Simulation summary

PuRu3B2 [P6/mmm] by r2SCAN → width of hyperbolic range 0.00 eV, mean interband ε2 from 800 to 2500 nm 39
(H3O)C2O2Cl2F·5H2O [#2] by r2SCAN+rVV10 → formation energy -1.03 eV per atom
TlPaTeO6 [#163] by r2SCAN shifted to the HSE06 gap → refractive index at 589 nm (across c) 2.02, refractive index at 589 nm (along c) 1.90
ScMg4Zr2 [#139] by r2SCAN → mean Bader charge (Sc) 0.80 e, mean Bader charge (Mg) 0.04 e, mean Bader charge (Zr) -0.42 e
Pd3Au3Ga2 [#189] by r2SCAN → elastic constant (C11) 204 GPa, elastic constant (C12) 144 GPa, elastic constant (C13) 143 GPa, elastic constant (C33) 155 GPa, elastic constant (C44) 46.0 GPa
Sc5Mg4Rh [#123] by r2SCAN → mean Bader charge (Sc) 1.01 e, mean Bader charge (Mg) -0.62 e, mean Bader charge (Rh) -2.58 e
CrNi2Rh [#123] by r2SCAN → reflectance (450 nm) 70 %, reflectance (550 nm) 69 %, reflectance (633 nm) 67 %, reflectance (650 nm) 66 %
K2Cd(O2)(SeO4)2 [#2] by r2SCAN → electron mass (at 7° from the normal to the ab plane) 29 m_e, electron mass (at 11° from a) 49 m_e
Sr6ZnIn5 [#65] by r2SCAN → elastic constant (C11) 63.3 GPa, elastic constant (C12) 4.2 GPa, elastic constant (C13) 23.0 GPa, elastic constant (C22) 65.0 GPa, elastic constant (C23) 22.1 GPa, elastic constant (C33) 46.7 GPa
YCoRu [Imma] by HSE06 → calculated band gap 0.00 eV
Zr6Fe2Zn [#71] by r2SCAN → mean Bader charge (Zr) 0.87 e, mean Bader charge (Fe) -1.92 e, mean Bader charge (Zn) -1.38 e
LaYPd2As2 [#164] by r2SCAN → wavelength (dip in reflectance) 430 nm, reflectance (dip in reflectance) 37 %
TiIrPdZn [#119] by r2SCAN → quadrupole coupling size (Pd) 67.6 MHz, highest NQR line (Pd) 20.3 MHz, field gradient Vzz (Zn) -0.69 ×10²¹ V/m², field gradient's asymmetry (Zn) 0.00, quadrupole coupling size (Zn) 2.05 MHz, highest NQR line (Zn) 0.615 MHz
Sr2F5 [#72] by HSE06 → calculated gap of one spin 9.90 eV
Bi3SbTe6 [P21/m] by r2SCAN+rVV10 shifted to the HSE06 gap → refractive index at long wavelengths 4.61, electronic permittivity 21.2, refractive index at 589 nm 5.86, birefringence at long wavelengths 0.607, birefringence at 589 nm 1.506, onset of direct absorption at 1 per μm 1.06 eV
BaSrAu2Ga2 [P-3m1] by r2SCAN → electrons per atom (filled shells, Ba 5p) 6.0, band centre from the Fermi level (filled shells, Ba 5p) -13.83 eV, electrons per atom (filled shells, Au 5d) 9.7, band centre from the Fermi level (filled shells, Au 5d) -4.76 eV, electrons per atom (filled shells, Ga 4s) 1.6, band centre from the Fermi level (filled shells, Ga 4s) -6.12 eV
Pt2Cu5 [C2/m] by r2SCAN → electrons per atom (filled shells, Pt 5d) 9.2, band centre from the Fermi level (filled shells, Pt 5d) -3.24 eV, electrons per atom (filled shells, Cu 3d) 9.8, band centre from the Fermi level (filled shells, Cu 3d) -2.72 eV
Mg6AgZn5 [#65] by r2SCAN → unscreened plasma energy of free electrons 7.67 eV, least unscreened plasma energy over polarisations 7.42 eV, lowest plasmon 11.38 eV, plasmonic quality −ε1/ε2 at 633 nm 3.0, sunlight absorbed by an opaque piece 14 %, daylight through a 10 nm film 24 %
Ce2CoRu [#59] by r2SCAN → interband ε2 (0.5 eV) 21, interband ε2 (0.75 eV) 19, interband ε2 (1 eV) 23, interband ε2 (1.25 eV) 28, interband ε2 (1.5 eV) 33, interband ε2 (2 eV) 22
Rb3Na2MgF9 [P-3m1] by r2SCAN → electrons per atom (filled shells, Rb 4p) 6.0, band centre from the Fermi level (filled shells, Rb 4p) -6.73 eV, electrons per atom (filled shells, F 2p) 5.7, band centre from the Fermi level (filled shells, F 2p) -1.08 eV
Sn2PoSe6 [#12] by r2SCAN+rVV10 shifted to the HSE06 gap → refractive index at 589 nm (at 25° from c) 3.95, refractive index at 589 nm (at 38° from a) 4.52, refractive index at 589 nm (along b) 4.75
La5Pd2Au5 [#12] by r2SCAN → mean Bader charge (La) 1.56 e, mean Bader charge (Pd) -0.85 e, mean Bader charge (Au) -1.21 e
LiBeP [#129] by r2SCAN → hole mass (in the ab plane) 0.30 m_e, hole mass (along c) 0.98 m_e
YTiO3F [#12] by r2SCAN → shear modulus 42.7 GPa, Young's modulus 111 GPa, Poisson ratio 0.30, density 4.16 g/cm³, hydrostatic bulk modulus 81.7 GPa, universal anisotropy index 1.4